Compound	Space group	Method	Remark	Mixing energy relative to Cu5Zn2Ga and Cu5Al2Ga in the I4/mmm structure [meV atom⁻¹]
Ga2Zn3AlCu10	Amm2, No. 38	DFT-r2SCAN	doubtful: it includes the strain energy of another functional's geometry	-1.560